Task: estimate the rev-vdW-DF2//r²SCAN+rVV10 result for MoF6 adsorbed on bare hexagonal La2O3(0001) (coverage 0.83 per nm², reacted: split into MoOF5 (with O from the surface, on La) and F (on La), 1 Mo-F bond opened) (remark: not checked against measurements; other products may be lower).
Answer: reactive chemisorption energy, gas-phase reference (negative = exothermic) -3.51 eV

Q: What does RPBE-D3//r²SCAN+rVV10 give for ClF3 adsorbed on the hydroxylated bixbyite Y2O3 (111) surface (3.1 bridging OH nm⁻²) (coverage 0.52 per nm², reacted: split into F2Cl (on O and Y) and F (on Y), 1 Cl-F bond opened) (remark: not checked against measurements; other products may be lower)?
A: The reactive chemisorption energy, gas-phase reference (negative = exothermic) is -4.21 eV.

Q: What does rev-vdW-DF2//r²SCAN+rVV10 give for CF2 on AlN(0001) terminated by a 3:1 mix of OH and H2O on the top Al atoms (coverage 1.00 per nm², reacted: CHF2 (with H from the surface, on O)) (remark: not checked against measurements; the slab has an unscreened polarization field; the surface is metastable, as it has a lower form; other products may be lower)?
A: The reactive chemisorption energy, gas-phase reference (negative = exothermic) is -2.94 eV.

Q: What does RPBE-D3//r²SCAN+rVV10 give for SiH2(NHtBu)2 adsorbed on bare β-Ga2O3(010) (coverage 0.49 per nm², reacted: split into SiC4H11N (on Ga and O) and C4H11N (unbound), 1 Si-H and 1 Si-N bonds opened and 1 N-H bond formed) (remark: not checked against measurements; the surface is metastable, as it has a lower form; other products may be lower)?
A: The reactive chemisorption energy, gas-phase reference (negative = exothermic) is -3.43 eV.

Task: estimate the rev-vdW-DF2//r²SCAN+rVV10 result for EtSH adsorbed on bare anatase TiO2(001) (coverage 0.78 per nm², reacted: split into C2H5S (on Ti) and H (on O), 1 S-H bond opened) (remark: not checked against measurements; the real surface's reconstruction is left out; the surface is metastable, as it has a lower form; other products may be lower).
Answer: reactive chemisorption energy, gas-phase reference (negative = exothermic) -1.60 eV

Q: What does r²SCAN+rVV10 give for tetrakis(dimethylamido)hafnium(IV) on the clean IrO2(110) surface (coverage 0.83 per nm², reacted: split into HfC8H23N4 (on Ir and O) and H (on Ir), 1 C-H bond opened) (remark: this method missed its lab check; the thin slab distorts)?
A: The reactive chemisorption energy, gas-phase reference (negative = exothermic) is -7.67 eV.

Q: What does r²SCAN+rVV10 give for HBr on InP(100)-(2×2) whose top layer is P dimers, each capped by one H (coverage 0.72 per nm², reacted: split into Br (on In) and H (on P), 1 Br-H bond opened) (remark: not checked against measurements; other products may be lower)?
A: The reactive chemisorption energy, gas-phase reference (negative = exothermic) is -1.29 eV.

Task: estimate the r²SCAN+rVV10 result for SiMe3Cl adsorbed on bare monoclinic ZrO2(001) (coverage 0.93 per nm², reacted: split into SiC3H9 (on O) and Cl (on Zr), 1 Si-Cl bond opened) (remark: not checked against measurements; the surface is metastable, as it has a lower form; other products may be lower).
Answer: reactive chemisorption energy, gas-phase reference (negative = exothermic) -2.99 eV

Q: What does r²SCAN+rVV10 give for AsH3 adsorbed on bare Ni(111) (coverage 1.20 per nm², reacted: split into As (on Ni) and 3 × H (on Ni), 3 As-H bonds opened) (remark: this method missed its lab check; other products may be lower)?
A: The reactive chemisorption energy, gas-phase reference (negative = exothermic) is -3.69 eV.

Q: What does ωB97M-V//r²SCAN+rVV10 give for ZnEt2 adsorbed on bare rutile GeO2(110) (coverage 0.93 per nm², reacted: split into ZnC2H5 (on O) and C2H5 (on Ge), 1 Zn-C bond opened) (remark: not checked against measurements; depends on the slab's thickness; other products may be lower)?
A: The reactive chemisorption energy, gas-phase reference (negative = exothermic) is -2.96 eV.

Q: What does rev-vdW-DF2//r²SCAN+rVV10 give for dicobalt hexacarbonyl tert-butylacetylene adsorbed on bare GaN(10-10) (coverage 0.55 per nm², reacted: 1 of its Co on 1 Ga, 2 of its C on 1 N, 3 of its O on 1 Ga, rearranged, and in the adsorbate 1 C-C and 1 Co-C bonds formed) (remark: not checked against measurements; other products may be lower)?
A: The reactive chemisorption energy, gas-phase reference (negative = exothermic) is -4.03 eV.

Q: What does RPBE-D3//r²SCAN+rVV10 give for SiHMe3 adsorbed on fluorinated bixbyite In2O3(111), with 3.4 bridging F per nm² (coverage 0.56 per nm², reacted: split into SiC3H9 (on O) and H (on O), 1 Si-H bond opened) (remark: not checked against measurements; electrons probably enter the slab's conduction band, so it's sensitive to the cell and method; other products may be lower)?
A: The reactive chemisorption energy, gas-phase reference (negative = exothermic) is -1.75 eV.

Task: estimate the ωB97M-V//r²SCAN+rVV10 result for Si2H6 adsorbed on bare monoclinic HfO2(001) (coverage 0.95 per nm², reacted: split into Si2H5 (on Hf and O) and H (on Hf), 1 Si-H bond opened) (remark: not checked against measurements; the surface is metastable, as it has a lower form; other products may be lower).
Answer: reactive chemisorption energy, gas-phase reference (negative = exothermic) -2.21 eV

Task: estimate the ωB97M-V//r²SCAN+rVV10 result for MoCl5 on Si(100)-(2×1) with each dimer atom capped by a single F (coverage 0.85 per nm², reacted: split into MoCl4 (on Si) and Cl (on Si), 1 Mo-Cl bond opened) (remark: not checked against measurements; other products may be lower).
Answer: reactive chemisorption energy, gas-phase reference (negative = exothermic) -1.12 eV

Task: estimate the RPBE result for clean TaC(100) with adsorbed HBr (coverage 0.78 per nm², reacted: split into Br (on Ta) and H (on Ta), 1 Br-H bond opened) (remark: the same calculation in r2SCAN+rVV10 missed its lab check).
Answer: reactive chemisorption energy, gas-phase reference (negative = exothermic) -1.25 eV

Q: What does rev-vdW-DF2//r²SCAN+rVV10 give for XeF2 on hydroxylated w-ZnO(0001) with 5.6 bridge-bonded OH per nm² (coverage 0.92 per nm², reacted: split into Xe (unbound) and 2 × F (on Zn), 2 Xe-F bonds opened) (remark: not checked against measurements; the slab has an unscreened polarization field; other products may be lower)?
A: The reactive chemisorption energy, gas-phase reference (negative = exothermic) is -2.60 eV.